First-principles data

- bare Mo(110), Co atom (bonded to 7 C, and to 3 Mo of the surface) of intact adsorbed CoCp(CO)2, coverage 0.89 per nm²: r2SCAN ΔSCF on r2SCAN+rVV10 geometries (remark: not checked against measurements; less sure for a transition metal in a compound) core-level Co 2p3/2 binding-energy shift (relative to Co bonded to 7 C in gaseous CoCp(CO)2, after adding the adsorbate-free surface's work function) -2.66 eV, initial-state part of the Co 2p3/2 shift (relative to Co bonded to 7 C in gaseous CoCp(CO)2, after adding the adsorbate-free surface's work function) 0.64 eV, final-state (screening) part of the Co 2p3/2 shift (relative to Co bonded to 7 C in gaseous CoCp(CO)2, after adding the adsorbate-free surface's work function) -3.30 eV